Computed values

Boltzmann equation in PET-OMat, on a structure that the potential relaxed and DFT didn't gives CuPdO2 in P42/mmc (temperature: 300) a share of the lattice thermal conductivity that is tunnelling between modes at 300 K by the Boltzmann equation in a learned potential of 2.00 %, a share of the heat-carrying phonons' scattering that is by four-phonon collisions at 300 K by the Boltzmann equation in a learned potential of 10.0 %, a free path beyond which half of the heat is carried at 300 K by the Boltzmann equation in a learned potential of 106.6 nm, a lattice thermal conductivity along a at 300 K by the Boltzmann equation in a learned potential of 28.87 W/(m K), a lattice thermal conductivity along b at 300 K by the Boltzmann equation in a learned potential of 28.87 W/(m K) and a lattice thermal conductivity along c at 300 K by the Boltzmann equation in a learned potential of 34.73 W/(m K). r²SCAN predicts that SrAuIn4 in Cmcm has a bulk modulus of 52 GPa.